First-principles data

tetragonal KCs$_{2}$TeH in P4/mmm, no. 123 / DFT (PBEsol) (remark: doubtful: the cell and its end members may not have kept one structure) / energy of mixing from K3TeH and Cs3TeH in the Pm-3m structure: 28.58 meV/atom